{"compound": "ordered Sn0.125Ge0.875", "space_group": "P-43m", "method": "r²SCAN+rVV10", "Wulff shape elongation": 1, "ECS flatness": 1, "mean specific surface energy of the Wulff polyhedron [J/m²]": 1.121, "formation energy of a 5 nm nanoparticle [eV/atom]": 0.241, "sphericity Ψ of the equilibrium particle shape": 0.98}
{"compound": "V5Se4", "space_group": "C2/m", "system": "(20-1) surface", "method": "DFT (r2SCAN)", "surface energy σ [J/m²]": 0.37}
{"compound": "CaZn7Ta8O28", "space_group": "C2", "method": "r²SCANh", "magnetization M [μB/atom]": 0.00}
{"compound": "pyrochlore-type scandium pyrosilicate", "system": "substitutional N on the O site", "method": "the study of a defect (r²SCAN, against HSE06's band edges)", "defect formation energy for a midgap Fermi level, minimized over the allowed atomic chemical potentials [eV]": 1.80}
{"compound": "rutile stannic oxide", "method": "DFT (r2SCAN)", "density ρ [g/cm³]": 6.90, "energy relative to competing phases [meV per atom]": -514, "cohesive energy Ec [eV/atom]": 4.85, "lab value": "density = 6950 kg/m³ (tetragonal, 293 K), cohesive energy = 4.76 eV per atom (heats of formation)"}
{"compound": "RbTbO2", "space_group": "R-3m", "method": "DFT (r2SCAN)", "density ρ [g/cm³]": 6.63, "energy relative to competing phases [meV per atom]": -111}
{"compound": "ZrGaGe", "space_group": "I41/amd", "method": "DFT (r2SCAN)", "atomic volume [Å³/atom]": 18.2}
{"compound": "CoPdP", "space_group": "P4/nmm", "system": "(111) surface plane, non-spin-polarized", "method": "DFT (r2SCAN)", "electron work function [eV]": 5.00}
{"compound": "Zr4Al3C6", "space_group": "P63/mmc", "method": "DFT (r2SCAN)", "atomic volume [Å³/atom]": 12.3}
{"compound": "Fe15Pt40In", "space_group": "P1", "method": "DFT (r2SCAN)", "maximum local magnetic moment [μB]": 3.46, "volume magnetization μ0M [T]": 0.90, "absolute value of the spin polarization at EF [%]": 54, "magnetic energy difference ΔE = E_other − EFM (lowest-energy other order) [meV per magnetic atom]": 25}
{"compound": "Sc3Sb2Te", "space_group": "P-3m1", "method": "DFT (r2SCAN)", "Wulff shape elongation": 1, "ECS flatness": 1.02, "proportion of the equilibrium particle surface occupied by the dominant facet type [%]": 93, "mean specific surface energy of the Wulff polyhedron [J/m²]": 0.531, "formation energy of a 5 nm nanoparticle [eV/atom]": -1.081, "sphericity Ψ of the equilibrium particle shape": 0.82}
{"compound": "rubidium diselenite", "space_group": "P1", "method": "hybrid DFT (HSE06)", "theoretical smallest valence-to-conduction band separation at the same k-point [eV]": 4.88}
{"compound": "Hf3Ir4Al8", "space_group": "Fm-3m", "method": "DFT (r2SCAN)", "lowest formation energy of an AB + BA antisite defect pair [eV]": 1.83}
{"compound": "PdP4F12", "space_group": "I-43m", "system": "S interstitial", "method": "r²SCAN+rVV10, against HSE06's band edges", "donor transition level below the conduction band minimum [eV]": 5.49, "acceptor ionisation energy (EA − EV) [eV]": 4.49, "deepest defect energy level (above the VBM or below the CBM, whichever is closer) [eV]": 1.50}
{"compound": "ThFe2Ge2", "space_group": "I4/mmm", "method": "DFT (r2SCAN)", "Wulff shape elongation": 1, "ECS flatness": 1.45, "mean specific surface energy of the Wulff polyhedron [J/m²]": 1.252, "formation energy of a 5 nm nanoparticle [eV/atom]": -0.240, "sphericity Ψ of the equilibrium particle shape": 0.89}
{"compound": "Li2CdGe", "space_group": "Fm-3m", "method": "r²SCAN+rVV10", "magnetization M [μB/atom]": 0.00}
{"compound": "half-Heusler ZrIrAs", "method": "DFT (r2SCAN)", "E_form [eV/atom]": -1.07}
{"compound": "Mn5Co6Ge", "space_group": "Immm", "system": "neutral vacant Co site, cobalt chemical potential at its upper limit", "method": "DFT (r2SCAN)", "formation enthalpy [eV]": 1.84}
{"compound": "Ba24CoV7O40", "space_group": "Imm2", "method": "r²SCAN+U", "atomic volume [Å³/atom]": 17.5}
{"compound": "magnesium aluminum oxide spinel", "system": "Mg-on-Al antisite defect", "method": "the study of a defect in DD-RSH-CAM (on r²SCAN's structures)", "defect acceptor level above the VBM (DD-RSH-CAM) [eV]": 2.40, "DD-RSH-CAM energy separation between the deepest defect level and the nearer of the VBM and CBM [eV]": 2.40}
{"compound": "Li16Mn7SiTe8O48", "space_group": "R3", "method": "r²SCAN+U", "atomic volume [Å³/atom]": 9.3}
{"compound": "Ta11Pt4", "space_group": "P42/mnm", "system": "(100) surface plane", "method": "DFT (r2SCAN)", "surface energy σ [J/m²]": 2.89}
{"compound": "SrCaSn", "space_group": "Pnma", "method": "G₀W₀@r²SCAN", "theoretical G₀W₀ gap [eV]": 0.76}
{"compound": "ordered AgGa0.5Al0.5Te2", "space_group": "I-4", "method": "hybrid DFT (HSE06)", "theoretical smallest valence-to-conduction band separation at the same k-point [eV]": 1.59, "theoretical E_gap with SO coupling [eV]": 1.37}